1. gas-phase reaction Al(EtCp) → AlH + cyclo[C(CHCH3)CHCHCHCH]: RPBE//PBE0-D3(BJ) (remark: the same calculation in ωB97M-V missed its lab check on main-group barriers; the saddle lies below the separated products) one-step enthalpy of activation, 298 K 185.5 kJ mol⁻¹
2. gas-phase reaction SiCl(CH3)3 + HCOOH → Si(CH3)3(OCHO) + HCl: PW6B95-D3(BJ)//ωB97X-D3(BJ) (remark: the same calculation in ωB97M-V missed its lab check on activation energies) H(TS) − H(separated reactants) at 298 K on the singlet (S = 0) surface 95.8 kJ mol⁻¹
3. gas-phase reaction InCl2(O2CH) → InHCl2 + CO2: ωB97M-V//PBE0-D3(BJ) (remark: not checked against measurements) Δ‡H at 298 K (one step) 161.7 kJ mol⁻¹, single-step Gibbs free energy barrier at 298 K and 1 bar 160 kJ mol⁻¹, single-step Gibbs free energy barrier at 500 K and 1 bar 158 kJ mol⁻¹, single-step Gibbs free energy barrier at 700 K and 1 bar 157 kJ mol⁻¹
4. gas-phase reaction InH2(OiPr) → InH2(OH) + propene: ωB97M-V//PBE0-D3(BJ) (remark: not checked against measurements) Δ‡H at 298 K (one step) 251.1 kJ mol⁻¹, single-step Gibbs free energy barrier at 298 K and 1 bar 249 kJ mol⁻¹, single-step Gibbs free energy barrier at 500 K and 1 bar 248 kJ mol⁻¹, single-step Gibbs free energy barrier at 700 K and 1 bar 247 kJ mol⁻¹
5. the gas-phase reaction InMe2(StBu) → InMe2(SH) + Me2C=CH2: ωB97M-V//PBE0-D3(BJ) (remark: not checked against measurements) Δ‡H at 298 K (one step) 249.0 kJ mol⁻¹, single-step Gibbs free energy barrier at 298 K and 1 bar 238 kJ mol⁻¹, single-step Gibbs free energy barrier at 500 K and 1 bar 233 kJ mol⁻¹, single-step Gibbs free energy barrier at 700 K and 1 bar 227 kJ mol⁻¹
6. gas-phase abstraction Ru(Me-amd)2(CO)2 + H → Ru(CH3NC(CH3)NCH2)(Me-amd)(CO)2 + H2, Me-amd: N,N'-dimethylacetamidinate: PW6B95-D3(BJ)//ωB97X-D3(BJ) (remark: the same calculation in ωB97M-V missed its lab check on activation energies) activation enthalpy at 298 K relative to the separated reactants on the doublet surface -5.9 kJ mol⁻¹
7. the gas-phase abstraction Ta((CH3)3CN)(N(CH3)2)3 + H → Ta(CH3C(CH2)(CH3)N)(N(CH3)2)3 + H2: PW6B95-D3(BJ)//ωB97X-D3(BJ) (remark: the same calculation in ωB97M-V missed its lab check on activation energies) activation enthalpy at 298 K relative to the separated reactants on the doublet surface 32.9 kJ mol⁻¹
8. gas-phase reaction Sc(NMe2)3 + H2O → Sc(NMe2)2(OH) + HNMe2: PBE0-D3(BJ)//ωB97M-V (remark: not checked against measurements; the saddle lies below the separated products; the reactants first form a complex; the barrier from the reactants' complex may be much higher) enthalpy of activation at 298 K (one step, relative to separated reactants) -89.2 kJ mol⁻¹
9. gas-phase reaction Ge(vinyl)Cl3 → GeHCl3 + C2H2: r2SCAN-D4//PBE0-D3(BJ) (remark: not checked against measurements) Δ‡H at 298 K (one step) 388.1 kJ mol⁻¹
10. gas-phase reaction PH2(OtBu) → PH2(OH) + Me2C=CH2: PBE0-D3(BJ) (remark: not checked against measurements) Δ‡H at 298 K (one step) 209.2 kJ mol⁻¹, Δ‡S (one step, 298 K, 1 bar) 25 J/(mol K)
11. gas-phase reaction Ru(EtCp)Et(CO)2 + NH3 → Ru(EtCp)(NH2)(CO)2 + C2H6: ωB97M-V//PBE0-D3(BJ) (remark: not checked against measurements; the barrier from the reactants' complex may be much higher) enthalpy of activation at 298 K (one step, relative to separated reactants) 249.3 kJ mol⁻¹, single-step activation free energy from separated reactants at 298 K and 1 bar 291 kJ mol⁻¹, single-step activation free energy from separated reactants at 500 K and 1 bar 321 kJ mol⁻¹, single-step activation free energy from separated reactants at 700 K and 1 bar 349 kJ mol⁻¹
12. gas-phase Si2H6 activation by Ir(acac)(cod) leading to the oxidative addition product Ir(SiH3)2(acac)(cod), acac: acetylacetonate, cod: 1,5-cyclooctadiene: PW6B95-D3(BJ)//ωB97X-D3(BJ) (remark: the same calculation in ωB97M-V missed its lab check on activation energies) H(TS) − H(separated reactants) at 298 K on the singlet (S = 0) surface 30.3 kJ mol⁻¹
13. gas-phase ligand exchange Mo(N(CH3)2)4 + SiH2Cl2 → Mo(N(CH3)2)3Cl + SiH2ClN(CH3)2: ωB97M-V//ωB97X-D3(BJ) (remark: not checked against measurements) H(TS) − H(separated reactants) at 298 K on the singlet (S = 0) surface 18.5 kJ mol⁻¹
14. gas-phase oxidative addition Rh(hfac)(CO)2 + SiH4 → RhH(SiH3)(hfac)(CO)2, hfac: hexafluoroacetylacetonate: PW6B95-D3(BJ)//ωB97X-D3(BJ) (remark: the same calculation in ωB97M-V missed its lab check on activation energies) H(TS) − H(separated reactants) at 298 K on the singlet (S = 0) surface 52.4 kJ mol⁻¹
15. gas-phase reaction Si(OMe)4 + NH3 → Si(NH2)(OMe)3 + MeOH: ωB97M-V//PBE0-D3(BJ) (remark: not checked against measurements; the barrier from the reactants' complex may be much higher) enthalpy of activation at 298 K (one step, relative to separated reactants) 116.0 kJ mol⁻¹, single-step activation free energy from separated reactants at 298 K and 1 bar 166 kJ mol⁻¹, single-step activation free energy from separated reactants at 500 K and 1 bar 197 kJ mol⁻¹, single-step activation free energy from separated reactants at 700 K and 1 bar 227 kJ mol⁻¹
16. gas-phase reaction MoO2Br2 + C6H5OH → MoO2(OC6H5)Br + HBr, second reactant: a molecular model of a phenolic hydroxyl; surface modeled: an oxidised carbon mask, or a resist: PW6B95-D3(BJ)//ωB97X-D3(BJ) (remark: not checked against measurements) H(TS) − H(separated reactants) at 298 K on the singlet (S = 0) surface 49.8 kJ mol⁻¹
17. gas-phase reaction SiH3(NH2) → SiH2 + NH3: PBE0-D3(BJ) (remark: not checked against measurements) Δ‡H at 298 K (one step) 286.2 kJ mol⁻¹, Δ‡S (one step, 298 K, 1 bar) 0 J/(mol K)
18. gas-phase oxidative addition Ru(acac)2(CO) + HCl → RuH(acac)2Cl(CO), acac: acetylacetonate: ωB97M-V//ωB97X-D3(BJ) (remark: this method missed its lab check on activation energies) H(TS) − H(separated reactants) at 298 K on the singlet (S = 0) surface 52.2 kJ mol⁻¹
19. the gas-phase reaction Si2H6 + NH3 → SiH3(NH2) + SiH4: CCSD(T)//PBE0-D3(BJ) (remark: not checked against measurements; the barrier from the reactants' complex may be much higher) enthalpy of activation at 298 K (one step, relative to separated reactants) 167.0 kJ mol⁻¹
20. gas-phase abstraction Ni(acac)2 + H → Ni(CH3C(O)CHC(CH2)O)(acac) + H2, acac: acetylacetonate: PBE0-D3(BJ)//ωB97X-D3(BJ) (remark: the same calculation in ωB97M-V missed its lab check on activation energies; a ground state's spin is unsure) activation enthalpy ΔH‡ at 298 K (quartet pathway, relative to isolated reactants) 14.1 kJ mol⁻¹
21. gas-phase reaction Ni(dmamp)2 + H2 → NiH(dmamp) + Hdmamp, dmamp: 1-dimethylamino-2-methyl-2-propoxo: ωB97M-V//PBE0-D3(BJ) (remark: not checked against measurements; the saddle lies below the separated products; a ground state's spin is unsure; spin-contaminated; the products need a change of spin; oxidative addition wasn't searched) enthalpy of activation at 298 K (one step, relative to separated reactants) 128.9 kJ mol⁻¹, single-step activation free energy from separated reactants at 298 K and 1 bar 161 kJ mol⁻¹, single-step activation free energy from separated reactants at 500 K and 1 bar 184 kJ mol⁻¹, single-step activation free energy from separated reactants at 700 K and 1 bar 208 kJ mol⁻¹
22. gas-phase reaction Al(CH3CH(CH3)O)(CH3)2 + cyclo[CH2SiH2CH2SiH2] → Al(CH2SiH2CH2SiH2CH3)(CH3CH(CH3)O)(CH3), second reactant: a molecular model of a carbosilane ring of two Si; surface modeled: a low-k organosilicate: ωB97M-V//ωB97X-D3(BJ) (remark: not checked against measurements; another of the model's groups binds in the highest saddle, which may lie too low) H(TS) − H(separated reactants) at 298 K on the singlet (S = 0) surface 90.3 kJ mol⁻¹
23. the gas-phase reaction TiCp2Me2 + SiH4 → TiCp2HMe + SiH3Me: PBE0-D3(BJ) (remark: not checked against measurements) enthalpy of activation at 298 K (one step, relative to separated reactants) 104.5 kJ mol⁻¹, activation entropy at 298 K and 1 bar for a single step, relative to separated reactants -171 J/(mol K)
24. gas-phase reaction HfCpCl3 + cyclo[NHSiH2NHSiH2] → Hf(NHSiH2NHSiH2Cl)CpCl2, second reactant: a molecular model of a silazane ring of two Si; surface modeled: silicon nitride: r2SCAN-D4//ωB97X-D3(BJ) (remark: not checked against measurements; a structure keeps a stray imaginary mode) H(TS) − H(separated reactants) at 298 K on the singlet (S = 0) surface -9.7 kJ mol⁻¹